compound; case; theory; remark; result
amorphous Al21Y12Si5.8O61.2; -; r²SCAN+rVV10; "a learned potential made the glass; this method failed its lab check; its conductivities tend to be low"; "Allen-Feldman thermal conductivity at 300 K 0.984 W/(m K); thermal diffusivity at 300 K 0.429 mm²/s"
amorphous germanium-antimony-selenium (10 at.% Ge, 29 at.% Sb and 61 at.% Se); -; r²SCAN+rVV10; a learned potential made the glass; "harmonic heat capacity (100 K) 0.203 J/(g K); harmonic heat capacity (150 K) 0.236 J/(g K); harmonic heat capacity (200 K) 0.251 J/(g K); harmonic heat capacity (250 K) 0.259 J/(g K); harmonic heat capacity (300 K) 0.264 J/(g K); harmonic heat capacity (400 K) 0.268 J/(g K)"
amorphous Ta23.3Al7.4O69.3; -; r²SCAN; a learned potential made the glass; static dielectric constant 15.534
amorphous In14As5Se72Te9; -; r²SCAN+rVV10; a learned potential made the glass; "harmonic heat capacity (500 K) 0.279 J/(g K); harmonic heat capacity (600 K) 0.280 J/(g K)"
amorphous C66B34 at 2.006 g/cm³; -; r²SCAN+rVV10; "a learned potential made the glass; this method failed its lab check; its conductivities tend to be low"; "Allen-Feldman thermal conductivity (100 K) 0.442 W/(m K); Allen-Feldman thermal conductivity (150 K) 0.787 W/(m K); Allen-Feldman thermal conductivity (200 K) 1.12 W/(m K); Allen-Feldman thermal conductivity (250 K) 1.41 W/(m K); Allen-Feldman thermal conductivity (400 K) 1.99 W/(m K); Allen-Feldman thermal conductivity (500 K) 2.21 W/(m K)"
amorphous TiO2; Cl on O's site; HSE06; "this method missed its lab check; a learned potential made the glass; only 3 of 6 sites gave a value"; standard deviation over sites of the vertical level above valence band (charge -1 to 0) 0.15 eV
amorphous In15.6Sn11.4Mg6.5Ge4.6O61.9; -; r²SCAN; a learned potential made the glass; static dielectric constant 15.326
amorphous Al2SiO5; native O interstitial; HSE06; "this method failed its lab check; a learned potential made the glass; HSE06 spreads holes too much in silica"; "standard deviation over sites of the transition level above valence band (+1/0) 0.58 eV; standard deviation over sites of the transition level above valence band (0/-1) 0.29 eV; standard deviation over sites of the transition level above valence band (-1/-2) 0.51 eV; standard deviation over sites of the transition level above valence band (0/-2) 0.27 eV"